With r2SCAN meta-GGA, we obtain for Bi on the Se site (BiSe) in S$_{3}$SeZn$_{4}$ in P6$_{3}$mc, no. 186 (site fraction 1/6) a substitution energy of 3.40 eV. With r²SCAN+D3(BJ), we obtain for Si on the In site (SiIn) in InKO$_{2}$ in R$\bar{3}$m, no. 166 (site fraction 1/7) a substitution energy of -0.04 eV. Calculations on Ge on the Si site (GeSi) in Pd$_{2}$Si in P4/nmm, no. 129 (site fraction 1/8) with vdW-DF2 (remark: doubtful: it includes the strain energy of another functional's geometry) yield a substitution energy of 0.38 eV. Calculations on Pb on the Ga site (PbGa) (site 1 of 2) in Cu$_{3}$Ga$_{4}$InO$_{8}$ in Pmm2, no. 25 (site fraction 1/8) with MACE-MPA-0 (machine-learned potential) yield a substitution energy of 3.88 eV. With BLYP, we obtain for Fe on the Ru site (FeRu) (next to 7 Ru and 6 Si) in Ru$_{5}$Si$_{3}$ in Pbam, no. 55 (site fraction 1/20) (remark: doubtful: it includes the strain energy of another functional's geometry) a substitution energy of -0.10 eV. Calculations on Ta on the Y site (TaY) in PtSnY in P31m, no. 157 (site fraction 1/9) with DFT-LDA (remark: doubtful: it includes the strain energy of another functional's geometry) yield a substitution energy of 2.69 eV. Calculations on Ni on the Cu site (NiCu) (site 4 of 5) in CoCu$_{7}$ in P2/m, no. 10 (site fraction 1/28) with vdW-DF-cx (remark: doubtful: it includes the strain energy of another functional's geometry) yield a substitution energy of -0.03 eV. With PET-OMat-S (machine-learned potential), we obtain for Lu on the Ti site (LuTi) in baddeleyite-type O$_{2}$Ti in P2$_{1}$/c, no. 14 (site fraction 1/8) a substitution energy of 0.32 eV. Calculations on Pt on the Mn site (PtMn) in Co$_{2}$GeMn in Fm$\bar{3}$m, no. 225 (site fraction 1/8) with optB86b-vdW (remark: doubtful: it includes the strain energy of another functional's geometry) yield a substitution energy of 1.06 eV. With HSE06 hybrid DFT, we obtain for Ni on the Si site (NiSi) (site 2 of 3) in β′-Mg$_{9}$Si$_{5}$ (site fraction 1/10) a substitution energy of 0.68 eV. Calculations on Te substituting for S (site 3 of 3) in hexagonal Ga2S3 in P61 (1 in 18) with HSE06 hybrid DFT yield a substitution energy of 1.00 eV. Calculations on As on the S site (AsS) (site 2 of 6) in Cd$_{5}$MgS$_{6}$ in P3m1, no. 156 (site fraction 1/18) with r²SCAN-L (remark: doubtful: it includes the strain energy of another functional's geometry) yield a substitution energy of 2.48 eV. With r2SCAN meta-GGA, we obtain for Ti on the Mo site (TiMo) in α-MoTe$_{2}$ (site fraction 1/8) (remark: doubtful: it includes the strain energy of another functional's geometry) a substitution energy of -0.61 eV. Calculations on Se on the Sb site (SeSb) in As$_{3}$In$_{5}$NSb in R3m, no. 160 (site fraction 1/4) with DFT (PBEsol) yield a substitution energy of -1.01 eV. Calculations on Si on the Ge site (SiGe) (next to 1 Ge, 3 Pd and 5 Zr) in Ge$_{2}$PdZr$_{2}$ in C2/m, no. 12 (site fraction 1/12) with r2SCAN meta-GGA yield a substitution energy of -0.43 eV. Calculations on Te on the I site (TeI) in Cl$_{2}$IK in R$\bar{3}$m, no. 166 (site fraction 1/7) with rVV10 (remark: doubtful: it includes the strain energy of another functional's geometry) yield a substitution energy of 1.27 eV. Calculations on Ir substituting for In in InTe in Fm-3m (1 in 16) with PET-OMat-S (machine-learned potential) yield a substitution energy of 0.76 eV. Calculations on Fe on the Ge site (FeGe) in Ga$_{3}$Ge$_{2}$O$_{14}$Sr$_{3}$Ta in P321, no. 150 (site fraction 1/4) with r²SCAN+rVV10 yield a substitution energy of 2.40 eV. With PET-OMat-S (machine-learned potential), we obtain for Y substituting for Ca in CaBiO2I in I4mm (1 in 5) a substitution energy of -0.86 eV. Calculations on Si on the Cu site (SiCu) in stannite Cu$_{2}$GeHgS$_{4}$ (site fraction 1/8) with HSE06 hybrid DFT (remark: doubtful) yield a substitution energy of 3.46 eV. Calculations on Bi on the Ge site (BiGe) in GeS$_{2}$SiY$_{4}$ in I$\bar{4}$m2, no. 119 (site fraction 1/4) with SOGGA (remark: doubtful: it includes the strain energy of another functional's geometry) yield a substitution energy of 0.41 eV. With HSE06 hybrid DFT, we obtain for As on the Nb site (AsNb) in AuNb$_{3}$ in Pm$\bar{3}$n, no. 223 (site fraction 1/24) a substitution energy of -0.48 eV. Calculations on Cu substituting for Rh in RhPd6Ni in P4/mmm (1 in 4) with MACE-MPA-0 (machine-learned potential) yield a substitution energy of -0.56 eV. Calculations on Ni on the Ru site (NiRu) (next to 6 Ru and 8 Zr) in InRu$_{3}$Zr$_{2}$ in P4/mmm, no. 123 (site fraction 1/12) with r2SCAN meta-GGA yield a substitution energy of 0.64 eV.